Calculated properties

When Ba3Y2WO9 [Immm, No. 71] is calculated with r2SCAN meta-GGA, the volume is 15.5 Å³/atom.

We ran r2SCAN meta-GGA on Y5Al2Bi [I4/mcm] and found that its volume is 27.7 Å³/atom.

When Rb2VI4Cl2 [C2/m, No. 12] is calculated with r2SCAN+U+rVV10, the volume is 35.0 Å³/atom.

We ran r2SCAN meta-GGA on ScMgPd [P-62m] and found that its volume is 19.2 Å³/atom.

We ran r2SCAN meta-GGA on Ti3AsN2 [P6_3/mmc, No. 194] and found that its volume is 11.7 Å³/atom.

We ran r2SCAN+rVV10 on Rb2RhI2Br4 [Fmmm, No. 69] and found that its volume is 32.6 Å³/atom.

When KAcNb6Cl18 [R3] is calculated with r2SCAN+rVV10, the volume is 25.1 Å³/atom.

We ran r2SCAN meta-GGA on Ba2Ag6As5 [I4/mmm, No. 139] and found that its volume is 22.8 Å³/atom.